Crystal & Symmetry & Case & Method & Remark & Result & experiment \\
\hline
Zr$_{22}$Y$_{15}$N$_{40}$ & R-3m, #166 & - & r²SCAN & - & average volume per atom 13.6 Å³ per atom & - \\
Ga$_2$Zn$_3$TiHfGe & Pmmm, #47 & - & r²SCAN & - & E$_f$ -0.36 eV atom⁻¹ & - \\
MoW$_2$Ta$_3$LaS$_{12}$ & P3, #143 & - & HSE & - & computed direct gap E$_g$^dir 0.55 eV; computed E$_g$ (with SOC) 0.50 eV & - \\
LiIrCuZn3 & P3m1 & - & r²SCAN & - & density ρ 9.72 g/cm^3; ΔE vs. competing phases 32 meV atom⁻¹; cohesive energy (E$_{coh}$) 3.09 eV atom⁻¹; N(E$_F$) 0.36 per eV per atom & - \\
Er$_2$RhSi$_3$ & No. 20 & (011) slab & r2SCAN+rVV10 & - & work function φ 4.19 eV & - \\
CoFeSi$_4$ & P4/mmm, #123 & - & r²SCAN & - & average volume per atom 12.7 Å³ per atom & - \\
Ti5N2 & C2/c & (510) surface & r²SCAN & - & work function φ 4.12 eV & - \\
ZrTe4 & P4/mcc & - & r2SCAN+rVV10 & - & shear modulus 25 GPa; elastic modulus 58 GPa & - \\
PdCaF$_4$ & I4/mcm, #140 & - & r²SCAN & - & compression modulus 86 GPa & - \\
AlNi$_{15}$W$_2$Sb$_2$ & R-3m, #166 & - & r²SCAN & - & total magnetic moment per atom 0.00 μB per atom & - \\
HoRbO$_2$ & R-3m, #166 & - & r²SCAN & - & E$_f$ -3.00 eV atom⁻¹ & - \\
ScNbC2 & R-3m & neutral C vacancy & r²SCAN & - & change in total cell magnetization due to one vacancy 0.00 μ_B & - \\
Al$_2$Zn$_3$Ca & P6/mmm, #191 & - & r²SCAN & - & total magnetic moment per atom 0.00 μB per atom & - \\
Ni$_3$Nb$_2$Si & P2$_1$/m, #11 & - & r²SCAN & - & shear modulus 90 GPa; elastic modulus 238 GPa & - \\
Ta$_{24}$CsSi$_6$Te$_{24}$ & P4/m, #83 & - & r2SCAN+rVV10 & - & shear modulus 13 GPa; elastic modulus 34 GPa & - \\
Co$_4$HfSc$_2$Ge$_2$Si$_2$ & Immm, #71 & - & r²SCAN & - & maximum local magnetic moment 0.99 μ_B; saturation magnetic polarisation J$_s$ 0.00 T; absolute value of the spin polarization at E$_F$ 0.00 %; energy of the lowest non-ferromagnetic order relative to the ferromagnetic state -16 meV per magnetic atom & - \\
C14 Co$_3$W$_2$Si & - & (11-21) facet, no spin & GGA-PBEsol & - & surface energy 3.36 J m-2 & - \\
Mo$_2$Ta$_2$O$_{11}$ & R-3m, #166 & - & r2SCAN+rVV10 & - & self-trapping energy of the electron polaron 0.27 eV; electron polaron level depth (E$_{CBM}$ − ε$_{pol}$) 1.30 eV; small electron polaron binding energy on a metal or metalloid site 0.27 eV & - \\
NaPb2BiS4 & P2/m & neutral Pb vacancy & r2SCAN+rVV10 & - & change in total cell magnetization due to one vacancy 0.00 μ_B & - \\
L12 hafnium trialuminide & - & (221) facet & r²SCAN & - & work function φ 4.21 eV & - \\
brownmillerite-type Fe$_2$Sr$_2$O$_5$ & Ima2, #46 & oxygen interstitial & r2SCAN+U & may include the filling of a band & binding energy E$_b$ of one inserted O atom -0.03 eV & - \\
MgCa$_2$SeS$_2$ & P3m1, #156 & (01-12) facet & r²SCAN & - & surface energy 0.46 J m-2 & - \\
Y2Ni2Cd & P4/mbm & (201) surface & RPBE & relaxed again to a volume 9% larger than its try's & N adsorption energy (RPBE) -0.73 eV & - \\
Mo$_3$Ti$_{18}$CsC$_{18}$O$_6$ & P-62m, #189 & - & r²SCAN & - & total magnetic moment per atom 0.00 μB per atom & - \\
Nb$_6$Li$_5$KO$_{12}$ & R-3m, #166 & - & r²SCAN & - & E$_f$ -2.55 eV atom⁻¹ & - \\
orthorhombic calcium titanium oxide & - & - & r²SCAN & - & density ρ 4.05 g/cm^3; cohesive energy (E$_{coh}$) 6.51 eV atom⁻¹ & density 4 g/cm³ (perovskite, specific gravity) \\
ReTa$_2$N & R-3m, #166 & (10-14) facet & r²SCAN & - & work function φ 4.19 eV & - \\
Ti$_3$MgO$_6$ & R-3, #148 & - & r2SCAN+U & - & average volume per atom 10.9 Å³ per atom & - \\
La2Lu3YMoSb2 & P-6m2 & - & r²SCAN & - & density ρ 7.93 g/cm^3; ΔE vs. competing phases 24 meV atom⁻¹; cohesive energy (E$_{coh}$) 4.63 eV atom⁻¹; N(E$_F$) 0.50 per eV per atom & - \\
GaRh$_4$GeAs$_2$ & Pm, #6 & (011) facet & r²SCAN & - & H$_2$ adsorption energy ΔE$_{ads}$ in the molecular state from r2SCAN -0.18 eV & - \\
AgAl4O7 & C2/m & compare: mixture & RPBE against the same mixture relaxed again & - & RPBE formation energy with respect to the mixture of competing phases 49 meV atom⁻¹ & - \\
lanthanum borate & Pnma, #62 & (011) facet & r²SCAN & - & surface energy 0.82 J m-2 & - \\